DFT results

| compound | space group | case | method | DOS near E<sub>F</sub> (about ±0.4 eV) [states/eV per atom] |
|---|---|---|---|---|
| Ta<sub>2</sub>Hf<sub>2</sub>S<sub>5</sub>Se<sub>3</sub> | P3m1, No. 156 | neutral Se antisite on the S site (Se<sub>S</sub>) (site 5 of 5), 36-atom cell | HSE06+D3(BJ) | 0.280 |